NbMo in Imma, orthorhombic by r²SCAN => C_abs/V of a small sphere in water (400–700 nm) 10 μm²/μm³, C_abs/V of a small sphere in water (700–1350 nm) 3.7 μm²/μm³
LaIrC2 in Amm2 by r²SCAN => C_abs/V of a small sphere in water (400–700 nm) 12 μm²/μm³, C_abs/V of a small sphere in water (700–1350 nm) 2.1 μm²/μm³
Sr2Au15Sn2 in R-3m, rhombohedral by r²SCAN => C_abs/V of a small sphere in water (400–700 nm) 23 μm²/μm³, C_abs/V of a small sphere in water (700–1350 nm) 3.8 μm²/μm³
Mg3Rh2Ga in Fd-3m by r²SCAN => C_abs/V of a small sphere in water (400–700 nm) 17 μm²/μm³, C_abs/V of a small sphere in water (700–1350 nm) 4.9 μm²/μm³